Calculated properties

| formula | system | method | remark | ¹⁷O QCC (C_Q) [MHz] | asymmetry parameter η of the electric field gradient tensor |
|---|---|---|---|---|---|
| InGaZnO4 (amorphous, low density, 4.75 g/cm³) | O atom (neighbours Zn at 1.90 Å (which has 4 O), In at 2.07 Å (4 O), In at 2.15 Å (5 O); 2.91 Å from the defect) at an O vacancy holding two H (charge 0; as two H on metals; the missing O was bonded to 2 In and 1 Ga; nearest metals Ga at 1.9 Å, In at 2.3 Å, In at 2.3 Å, In at 3.5 Å and Zn at 4.0 Å) | LAK on r²SCAN geometries | such values missed their lab check; a learned potential made the glass | 4.26 | 0.88 |